Simulation summary

At the HSE06 level, Al on Si's site next to P on Si's site in Si2N2O (space group Cmc21) (charge -1, spin 1/2, about C1 symmetry, nucleus: P with 1 O at 1.61 Å and 3 N at 1.71 to 1.89 Å, part of the defect and with the most spin) (remark: this charge is never the stable one; the isotropic part lacks core polarization) shows an A_iso(³¹P) of 2836 MHz and a ³¹P dipolar HFC A_dip (A∥ = A_iso + 2A_dip) of 118 MHz.
At the r2SCAN on r2SCAN+rVV10 geometries level, a C atom (in C2F3O2; bonded to 3 F and C) of the adsorbed product of the step OH* + CF3COOH → O2CCF3* + H2O on surface-hydroxylated bixbyite-structured Y2O3(111) bearing 3.1 bridge-bonded OH per nm² (coverage 0.52 per nm²) (remark: the product may have lower forms; less sure, as electrons probably drifted into a level that the hole pulls down) shows a C Bader charge (core-hole state, incl. hole charge) of 0.90 e and an extra electrons in the adsorbate's Bader volumes with the core hole relative to the ground state (overestimate of charge transfer) of 0.20.
According to r2SCAN, an O atom (bonded to 2 In and 1 Ga; 2.73 Å from the defect) at an O vacancy with one H 2.7 Å away (charge -1; as H on metal; the missing O was bonded to 4 In; the metals nearest to the vacant site are In at 1.9 Å, In at 2.3 Å, In at 2.6 Å, In at 2.7 Å and In at 2.8 Å) in amorphous In-Ga-Zn-O (In:Ga:Zn = 3:1:1) (remark: such values missed their lab check; a learned potential made the glass; it may ionize in a larger cell; metals trap two of the electrons, and in HSE06 such forms are almost never as stable as charge +1) has a nuclear quadrupole coupling constant C_Q of ¹⁷O of 5.59 MHz and a quadrupole asymmetry parameter η of 0.15.
According to rev-vdW-DF2, the reaction PF* → F* + P* on Mo/Si-terminated tetragonal MoSi2(110) (remark: this method missed its lab check; the saddle is mainly another motion than the bond's breaking) has an energy barrier for the surface reaction from the adsorbed initial state of 0.18 eV.